First-principles data

Crystal, Space group, Case, Functional, Calculated bandgap [eV]
CoAgTe4, P2/m, at 1.5 GPa, DFT-LDA, 0.00
WP4, C2/c, -, optB88-vdW, 0.00
MoPt2-type WPt2, -, -, AM05, 0.00
LaPbSbO6, P312, -, HSE06 hybrid DFT, 3.72
Ag2CaSnCl6, R3, on the lattice of Ag2PbSnCl6, PBE0, 5.12
K2Li2TiSe4, C222, +2.25% shear strain between [100] and [001], HSE06 hybrid DFT, 2.70
BaSrTiTe4, P2_1/m, -, HSE06 hybrid DFT, 1.86
LaNiSi2, R-3m, on the lattice of SrNiSi2, HSE06 hybrid DFT, 0.00
Ti3GeO8, C222, -, HSE06 hybrid DFT, 4.04
Zr2SSeTe2, P3m1, -, vdW-DF3-opt2, 0.00
Ba2AlNbO6, Fm-3m, at 1.5 GPa, HISS+SOC, 5.20
Zn2Si2As3P, C2, -, DFT (PBEsol), 1.03